Calculated properties

When RbKAu4As2 (space group I-4) is calculated with r²SCAN+rVV10, the per-atom electron population of the occupied Rb(4p) states is 6.0, the centroid of the occupied Rb 4p PDOS (E_VBM = 0) is -12.07 eV, the per-atom electron population of the occupied K(3p) states is 6.0, the centroid of the occupied K 3p PDOS (E_VBM = 0) is -15.09 eV, the per-atom electron population of the occupied Au(5d) states is 9.6 and the centroid of the occupied Au 5d PDOS (E_VBM = 0) is -4.35 eV. When CrMo₂Si₆ (space group #21) is calculated with DFT-r2SCAN, the electric field gradient Vzz at Mo is -3.72 ×10²¹ V/m², the EFG asymmetry parameter η at the Mo site is 0.53, the Mo quadrupolar coupling constant CQ (absolute value) is 1.98 MHz, the max. NQR freq. (Mo) is 0.566 MHz, the electric field gradient Vzz at Cr is 1.23 ×10²¹ V/m² and the EFG asymmetry parameter η at the Cr site is 0.23. We ran DFT-r2SCAN on Pb₂Lu (space group #139) and found that its formation energy from the elements is -0.2 eV/atom. We ran r²SCAN+rVV10 on C7H6ClNO5 (space group P21) and found that its nearest-neighbour bond length d(H–O) is 0.97 Å, its nearest-neighbour bond length d(C–H) is 1.08 Å, its nearest-neighbour bond length d(C–O) is 1.22 Å, its nearest-neighbour bond length d(C–N) is 1.33 Å, its smallest carbon–carbon separation d_min is 1.38 Å and its nearest-neighbour bond length d(C–Cl) is 1.72 Å. We ran DFT-r2SCAN on GaCu₄Ni₁₅ (space group #123) and found that its formation energy from the elements is 0.0 eV/atom. When Pd₂Mg₅Sc (space group #71) is calculated with DFT-r2SCAN, the intensity reflection coefficient at 450 nm is 64 %, the intensity reflection coefficient at 550 nm is 62 %, the intensity reflection coefficient at 633 nm is 70 % and the intensity reflection coefficient at 650 nm is 72 %. We ran DFT-r2SCAN on PdRhLa₂P₂ (space group #187) and found that its mean Bader atomic volume of lanthanum is 20.8 Å3, its mean Bader atomic volume of rhodium is 20.7 Å3, its mean Bader atomic volume of palladium is 20.6 Å3 and its mean Bader atomic volume of phosphorus is 21.2 Å3. We ran DFT-r2SCAN on Bi₂NiHf₆ (space group #189) and found that its elastic stiffness C11 is 208 GPa, its elastic stiffness C12 is 91.1 GPa, its elastic stiffness C13 is 79.9 GPa, its elastic stiffness C33 is 177 GPa and its elastic stiffness C44 is 81.8 GPa.